Computed values

| Compound | Symmetry | System | Functional | Remark | Result |
|---|---|---|---|---|---|
| the reaction CH2N(CH2)NH2* → CH2NCH2* + NH2* on Ir(111) | - | - | harmonic transition-state theory on optB88-vdW//rev-vdW-DF2 | the same calculation in rev-vdW-DF2 missed its lab check on barriers | log10 kf(200 °C) in s⁻¹ 4.6; log10 kf(300 °C) in s⁻¹ 6.4; log10 kf(400 °C) in s⁻¹ 7.7; lg(k_rev/s⁻¹) at 300 °C, site-normalised, unit coverages 0.0 |
| zinc-blende GeSi | - | mercury substituting for silicon, an ordered alloy, net spin 3 μB at charge +1 and 2 μB at charge 0 | HSE06 | the spin is unsure; such barriers missed their lab check, and real ones can be far lower | classical thermal barrier for hole capture from the 1D configuration-coordinate model, starting charge state 0 0.00 eV; ΔEb for h⁺ capture (Marcus), initial charge state 0 0.00 eV |
| amorphous Al2O3 with 7.2 OH/nm² | - | MoCl5 adsorbed on a full inhibitor layer of trichloro(propyl)silane (bound by Si(nPr)Cl3 + H* → SiC3H7Cl2* + HCl; 2.7 per nm²), 1.11 nm² cell, gas at 10 Pa | transition-state theory on rev-vdW-DF2//r2SCAN+rVV10 | not checked against measurements; one patch of a glass that a learned potential made; the slab has a lower form; with estimated vibrations | log10 of the equilibrium fractional coverage by the intact molecule at 400 °C, ignoring reactions -8.2 |
| tetragonal Mo2B | I4/mcm | r2SCAN structure | PBEsol | the lattice has imaginary phonons at 295 K in one or more functionals | average Fermi velocity 5.07 ×10⁵ m/s |
| the reaction MoCl2* + H* → MoCl* + HCl* on Mo(111) | - | - | harmonic transition-state theory on rev-vdW-DF2 | this method missed its lab check on barriers; only an estimate, as no saddle converged; a reactant or product has no intact minimum | log₁₀(k1/s⁻¹), forward step, per site with θ = 1 for each adsorbed reactant, T = 200 °C -19.1; log₁₀(k1/s⁻¹), forward step, per site with θ = 1 for each adsorbed reactant, T = 300 °C -13.3; log₁₀(k1/s⁻¹), forward step, per site with θ = 1 for each adsorbed reactant, T = 400 °C -9.3 |
| Si substituting for Ru at the Σ9 (221)[1-10] symmetric tilt grain boundary in CsCl-type RuAl | - | one solute atom per 0.80 nm² | r²SCAN | not checked against measurements | Rice-Wang strengthening energy per solute atom (positive = strengthening, negative = embrittling), solute in its most stable site on either fracture surface -0.89 eV; change in ideal work of separation per area, solute in its most stable free-surface site on either side -0.18 J/m^2; energy to transfer the solute from a substitutional site in bulk RuAl to its most stable site on either fracture surface -2.37 eV |
| dissociative electron attachment to gas-phase CF3CH2OCF2CHF2 yielding F⁻ and CHF2CFOCH2CF3 | - | parent molecule: 1,1,2,2-tetrafluoroethyl 2,2,2-trifluoroethyl ether | PBE0-D3(BJ)//ωB97X-D3(BJ) | not checked against measurements | 0 K thermochemical limit for the reaction 1.84 eV |
| Pd3P | Pnma | r2SCAN structure, axes c < a < b | HSE06 + Boltzmann transport with a constant mean free path | the same calculation in r2SCAN missed its lab check | ordinary Hall effect (OHE) coefficient in a weak a-axis magnetic field at 295 K (negative for electrons) 1.09 ×10⁻¹⁰ m³/C; low-field Hall coefficient R0 for H ∥ b at T = 295 K -1.75 ×10⁻¹⁰ m³/C; ordinary Hall resistivity per unit field ρH/B at 295 K for weak B along c (negative for electron-like conduction) -1.10 ×10⁻¹⁰ m³/C; low-field ordinary Hall constant at 295 K, averaged over field directions (positive if hole-like) -0.588 ×10⁻¹⁰ m³/C |
| amorphous Si3N4 with 4.3 NH2 and 4.3 NH per nm² | - | reaction C6H4N3* + H* → benzotriazole at a full inhibitor layer of benzotriazole (bound by benzotriazole + NH2* → C6H4N3* + NH3; 3.4 per nm²), 1.16 nm² cell | transition-state theory on ωB97M-V//r2SCAN+rVV10 | r2SCAN+rVV10 missed its lab check on layers' densities and losses; its edge-sharing tetrahedra may be unusually reactive; one patch of a glass that a learned potential made; the products lie above the transition state; the saddle may be that of another motion; the slab has a lower form | forward activation energy from the Arrhenius equation at 250 °C 3.19 eV; log10(kf/s⁻¹) at 250 °C -17.2 |
| organosilicate glass (SiCOH) with two methyl groups to three Si (modelled as Si27C18O45H54) | - | reaction Si-O + H2 → Si-H + H-O of one molecule with one Si-O bond, at one 1.63 Å bond picked for a low transition state, with the attacked Si bonded to 3 O and 1 C, and the leaving O to 2 Si at an angle of 134° to the bond, at the transition state | r2SCAN+rVV10 | the glass is a bond-switching model | Bader atomic charge Q of the attacked silicon centre 3.07 e; Bader charge q(O) of the leaving atom -1.54 e; partial charge (Bader) on the attacking H of the molecule -0.62 e; net atomic charge of the transferred H from Bader analysis 0.57 e |
| AlPd | P213, cubic | - | r2SCAN+SOC | not checked against measurements | electron-phonon coupling strength λ 0.208; λtr 0.211; logarithmic average phonon frequency ω_log 20.9 meV |
| non-crystalline InGaZnO4 | - | O atom (bonded to 2 In and 1 Ga at 1.90 to 2.17 Å), defect-free, quenched sample 1 | r²SCAN | such values missed their lab check; a learned potential made the glass | C_Q (e²qQ/h) of ¹⁷O 5.19 MHz; quadrupolar asymmetry 0.15 |
| amorphous SiO2 with 4.1 OH/nm² | - | pentakis(dimethylamido)tantalum adsorbed on a full inhibitor layer of (dimethylamino)trimethylsilane (bound by SiMe3(NMe2) + H* → SiC3H9* + C2H7N; 2.8 per nm²), less one molecule per cell,, 1.45 nm² cell | optB88-vdW//r2SCAN+rVV10 | not checked against measurements; one patch of a glass that a learned potential made; the slab has a lower form | non-dissociative adsorption energy (negative if bound) -1.00 eV |
| gas-phase dissociative electron attachment e⁻ + ZnMe(CH2Ph) → ZnMe⁻ + CH2Ph | - | - | B2GP-PLYP-D3(BJ)//ωB97X-D3(BJ) | not checked against measurements; spin-contaminated | 0 K thermochemical limit for the reaction 1.97 eV |
| rutile TiO2 with 7 Sn for Ti in 8 formula units | - | one quasi-random cell, stress-free, space group Immm, the ideal rutile cell's axes a ≤ b | PBEsol | the same calculation in r2SCAN+rVV10 missed its lab check; undoped rutile TiO2 comes out much too soft | soft-mode frequency ωs in the a direction 199 1/cm; soft phonon frequency for polarization along b 199 1/cm; wavenumber of the soft transverse optical phonon polarised along c 392 1/cm; proportion of the ionic dielectric response along a arising from the soft phonon 0.12; Δε_soft/ε_ion along b 0.12; fraction of the c-axis ionic permittivity due to the soft mode 0.81 |
| monoclinic ZrO2 | P21/c | interstitial C, charge +2, atom: O with 1 C at 1.31 Å and 3 Zr at 2.27 to 2.50 Å, 1.3 Å from the defect | r2SCAN ΔSCF | such values missed their lab check | O 1s BE shift referenced to the same crystallographic site in the pristine host 3.46 eV; O 1s core-level binding energy shift relative to the average over O sites in the perfect crystal 3.24 eV; initial-state contribution to the O 1s core-level shift relative to the same site in the perfect crystal 2.97 eV; final-state term of the O 1s CLS (referenced to the equivalent site in the defect-free bulk) 0.49 eV |
| C2H2* on Rh(111) | - | - | detailed balance with unit sticking on RPBE//rev-vdW-DF2 | the same calculation in rev-vdW-DF2 missed its lab check on binding energies | log10 of the rate constant for desorption in s⁻¹ at 200 °C -5.0; log10 of the rate constant for desorption in s⁻¹ at 300 °C -1.2; log10 of the rate constant for desorption in s⁻¹ at 400 °C 1.5 |
| amorphous TiO2 with 4.1 OH per nm² | - | reaction O-H* + MoO2Cl2 → O-MoO2Cl* + HCl at a full inhibitor layer of acetic acid (bound by AcOH + OH* → C2H3O2* + H2O; 4.1 per nm²), less one molecule per cell,, 1.46 nm² cell | r2SCAN+rVV10 | one patch of a glass that a learned potential made | d(H–Cl) of the reacting pair at the TS 1.58 Å; d(Mo–O) of the reacting pair at the TS 1.97 Å; d(O–H) of the reacting pair at the TS 1.16 Å; d(Mo–Cl) of the reacting pair at the TS 3.04 Å |
| gaseous Mo(allyl)(CO)⁻ | - | triplet, anion of: (allyl)(carbonyl)molybdenum | B2GP-PLYP-D3(BJ)//ωB97X-D3(BJ) | the singlet is spin-contaminated, so the true gap is probably about twice this; a ground state's spin is unsure; spin-contaminated | singlet–triplet splitting ΔEST (singlet minus triplet, no ZPE) 0.01 eV |
| wurtzite Al0.67Sc0.33N with La on 8.33% of the cation sites | - | (0001) film at 0% biaxial strain, one quasi-random Al28Sc16La4N48 cell | r2SCAN+rVV10 | - | average Bader charge of Al 2.49 e; average Bader charge of Sc 1.87 e; average Bader charge of La 1.79 e; average Bader charge of N -2.22 e |
| 180° domain wall parallel to (10-10) in AlN (wurtzite, P6_3mc) | - | the zigzag inversion boundary IDB*, at -4% biaxial strain across the polar axis | PBEsol | not checked against measurements | DW energy 300.5 mJ/m²; domain-wall motion barrier per unit wall area 767.7 mJ/m²; polarisation difference between the two domains separated by the wall 308.6 μC/cm2 |
| one Li atom on free-standing monolayer GaSe with one Se vacancy in the upper face | - | - | HSE06+rVV10 on r2SCAN+rVV10 geometries | the same calculation in r2SCAN+rVV10 missed its lab check; a site away from the opening is lower | E_bind at the most favourable binding site, free-atom reference, positive when bound 2.14 eV; energy relative to an adatom on the pristine sheet at its deepest site -1.22 eV |
| wurtzite-structure AlN containing 25 at.% magnesium and 25 at.% silicon relative to total cations | - | stress-free, one quasi-random Al24Mg12Si12N48 cell, single domain | r2SCAN+rVV10 | this method missed its lab check | piezoelectric charge constant d33 5.9 pm/V; piezoelectric charge constant d31 -2.4 pm/V; piezoelectric charge constant d15 -2.6 pm/V; thin-film piezoelectric coefficient d33,f along c, substrate-clamped 4.39 pm/V |
| AlMe2F adsorbed on bare Cu(111) | - | coverage 1.14 per nm², intact | r2SCAN+rVV10 | this method missed its lab check; counts from the monomer, though the vapour can be largely dimers | binding energy to the surface (negative if bound) -1.06 eV |
| the gas-phase ion-pair formation e⁻ + BOI → BI⁺ + O⁻ + e⁻ | - | - | B2GP-PLYP-D3(BJ)//ωB97X-D3(BJ) | not checked against measurements | 0 K thermochemical limit for the reaction 16.25 eV |
| antipolar o-Hf0.5Zr0.5O2 (Pbca) containing 6.25% Al and 3.12% Ce on a cation basis plus compensating V_O on 1.56% of the O sublattice | - | stress-free, one quasi-random Zr15Hf14Al2CeO63 cell | r2SCAN+rVV10 | not checked against measurements | shortest edge length of the pseudo-cubic unit cell 5.012 Å; pseudocubic lattice parameter bpc, with apc ≤ bpc ≤ cpc 5.052 Å; longest pseudocubic lattice parameter 5.218 Å |
| an isolated pair of neutral Ne and W atoms | - | lowest electronic state found, relative to the separate atoms | scalar-relativistic r2SCAN | not checked against measurements | interaction potential at an internuclear distance of 0.25 Å 7071.3 eV; interaction potential at an internuclear distance of 0.3 Å 4542.3 eV; interaction potential at an internuclear distance of 0.35 Å 3013.5 eV; interaction potential at an internuclear distance of 0.4 Å 2080.6 eV; interaction potential at an internuclear distance of 0.45 Å 1483.1 eV; interaction potential at an internuclear distance of 0.5 Å 1078.6 eV |
| cubic AsB | F-43m, cubic | tin substituting for arsenic, charge -1, no free-carrier scattering, 1e20 defects/cm³ | PBEsol (partly with r2SCAN force constants) + T-matrix and Boltzmann transport | the same calculation in r2SCAN missed its lab check on dopants that give free carriers | suppression of the phonon thermal conductivity at 300 K 85 %; defect contribution to the thermal resistivity at 300 K 4.4 m K/kW |
| reaction Ru(C2H5)(Cp)* → Ru(C2H5)* + (Cp)* on Ru(10-15) | - | - | harmonic transition-state theory on optB88-vdW//rev-vdW-DF2 | the same calculation in rev-vdW-DF2 missed its lab check on barriers | log10 kf(200 °C) in s⁻¹ 11.0; log10 kf(300 °C) in s⁻¹ 11.4; log10 kf(400 °C) in s⁻¹ 11.6; lg(k_rev/s⁻¹) at 300 °C, site-normalised, unit coverages 7.8 |
| Au3Cd5 | I4/mcm, tetragonal | r2SCAN structure | LAK + Boltzmann transport with a constant mean free path | the same calculation in r2SCAN missed its lab check | apparent carrier conc. n_Hall at 295 K (from magnitude of avg. RH) 1.04 ×10²² cm⁻³; Hall mobility at 295 K normalized to a 1 nm mean free path 2.64 cm² V⁻¹ s⁻¹ |
| amorphous In-Ga-Zn-O (In:Ga:Zn = 4:2:3) | - | In atom (with a share of the trapped electrons; neighbours O at 2.18, 2.21 and 2.21 Å; nearest metal Zn at 2.65 Å; 3.98 Å from the defect) at an O vacancy holding one H (charge -1; as H on metal; the missing O was bonded to 2 In and 2 Zn; nearest metals Zn at 1.8 Å, Zn at 1.9 Å, In at 2.1 Å, In at 2.5 Å and Zn at 3.6 Å) | LAK on r2SCAN geometries | such values missed their lab check, which had only other elements; a learned potential made the glass; it may ionize in a larger cell; metals trap two of the electrons, and in HSE06 such forms are almost never as stable as charge +1; the sign means little, as η is near 1 | ¹¹⁵In C_Q 306 MHz; quadrupolar asymmetry 0.94 |
| Br atom elimination from RuBr2(CO)2 upon gas-phase electron capture to leave the RuBr(CO)2⁻ anion | - | - | PBE0-D3(BJ)//ωB97X-D3(BJ) | not checked against measurements | 0 K thermochemical limit for the reaction -0.17 eV |